Compound	Space group	Method	Remark	Mixing enthalpy with respect to C2/c LuNbO4 and C2/c LuVO4 [meV per atom]
Lu2NbVO8	C2	r2SCANh	doubtful: it includes the strain energy of another functional's geometry	7.571